Crystal & Case & Theory & Remark & Isotropic hyperfine constant a$_{iso}$ of ¹³⁹La [MHz] & Anisotropic ¹³⁹La hyperfine coupling constant b (A∥ = a + 2b) [MHz] \\
\hline
A-type lanthanum(III) oxide & Ge$_\text{La}$-O$_\text{i}$, charge 0, spin 1/2, about C1 symmetry, nucleus: La with 8 O at 2.39 to 2.82 Å, 2.82 Å from the atom with the most spin, mean of 2 alike & PBEsol on HSE06 geometries & this charge is never the stable one; the isotropic part lacks core polarization & -14.9 & -1.00 \\